Calculated properties

Q: What does BLYP give for NiCo3Ge4 (R3, No. 146) (+1.6% biaxial strain in the (0001) plane, other dimensions held)?
A: The total energy per atom referenced to zero strain is 3.346 meV per atom and the mean biaxial stress (tension positive) is 2.372 GPa.

Q: What does revTPSS give for Ag7InO4 (C2/m, No. 12) (remark: doubtful: it includes the strain energy of another functional's geometry)?
A: The formation energy from the elements is 0.0 eV/atom.